Simulation summary

Q: What does r2SCAN give for ordered K0.25Na0.75B8P9 (space group P-4m2)?
A: The atomic volume is 12.8 A^3/atom.

Q: What does r2SCAN give for Nb3Si2 (space group P4/mbm)?
A: The atomic volume is 15.9 A^3/atom.

Q: What does r2SCAN+rVV10 give for ordered CuGa0.5Al0.5Te2 (space group I-4)?
A: The atomic volume is 27.0 A^3/atom.

Q: What does r2SCAN give for ThNbB4 (space group Cmmm)?
A: The atomic volume is 11.8 A^3/atom.